DFT results

1. vanadium ruthenium arsenide VRuAs (space group No. 216): derived from our DFT code (r²SCAN) and from the RPA on formation and cohesion (on r²SCAN's orbitals) RPA formation energy minus that of the density functional 0.07 eV/atom
2. wurtzite indium bismuthide: derived from ABINIT (r²SCAN) and from the RPA on formation and cohesion (on r²SCAN's orbitals) RPA formation energy minus that of the density functional 0.09 eV/atom
3. ordered CuI₀.₇₅Br₀.₂₅ (space group No. 6): derived from VASP (r²SCAN) and from the RPA on formation and cohesion (on r²SCAN's orbitals) RPA formation energy minus that of the density functional -0.09 eV/atom
4. rock-salt magnesium sulfide (space group No. 225): derived from our DFT code (r²SCAN) and from the RPA on formation and cohesion (on r²SCAN's orbitals) RPA formation energy minus that of the density functional -0.08 eV/atom
5. zinc-blende copper(I) chloride: derived from VASP (r²SCAN) and from the RPA on formation and cohesion (on r²SCAN's orbitals) RPA formation energy minus that of the density functional -0.08 eV/atom
6. silver copper gallium selenide AgCuGa₂Se₄ (space group No. 82): derived from VASP (r²SCAN) and from the RPA on formation and cohesion (on r²SCAN's orbitals) RPA formation energy minus that of the density functional -0.02 eV/atom
7. strontium platinum fluoride SrPtF₆ (space group No. 166): derived from our DFT code (r²SCAN) and from the RPA on formation and cohesion (on r²SCAN's orbitals) RPA formation energy minus that of the density functional 0.17 eV/atom
8. strontium manganate(VI) (SrMnO₄) (space group No. 88): derived from our DFT code (r²SCAN) and from the RPA on formation and cohesion (on r²SCAN's orbitals) RPA formation energy minus that of the density functional 0.11 eV/atom
9. scandium copper silicide ScCuSi (space group No. 189): derived from VASP (r²SCAN) and from the RPA on formation and cohesion (on r²SCAN's orbitals) RPA formation energy minus that of the density functional 0.05 eV/atom
10. strontium hafnium fluoride SrHfF₆ (space group No. 225): derived from our DFT code (r²SCAN) and from the RPA on formation and cohesion (on r²SCAN's orbitals) RPA formation energy minus that of the density functional 0.10 eV/atom
11. hafnium vanadium fluoride HfVF₆ (space group No. 225): derived from our DFT code (r²SCAN) and from the RPA on formation and cohesion (on r²SCAN's orbitals) RPA formation energy minus that of the density functional 0.18 eV/atom
12. zinc-blende indium arsenide: derived from ABINIT (r²SCAN) and from the RPA on formation and cohesion (on r²SCAN's orbitals) RPA formation energy minus that of the density functional 0.08 eV/atom